Computed values

## (001) Co3FeGe surface (Cmcm), thickness t = 4.0 Å
optB88-vdW results
remark: doubtful: it includes the strain energy of another functional's geometry
surface energy: 2.1 J/m²

## (010) Sn2Pb2MgSe5 surface (Imm2), thickness t = 12.0 Å
BLYP results
remark: doubtful: it includes the strain energy of another functional's geometry
surface energy: 0.0 J/m²